crystal  space group  theory  result
RbTlMgF4 (rubidium thallium magnesium fluoride)  I4mm, No. 107  r2SCAN shifted to the HSE06 gap  zero-frequency electronic refractive index 1.65; high-frequency dielectric constant 2.71; RI at 589 nm 1.67; birefringence Δn at long wavelengths 0.025; 589 nm birefringence 0.031; V_d 37
BaMgBi3  Pbcm  r2SCAN+rVV10  mean atomic volume 33.3 Å³ per atom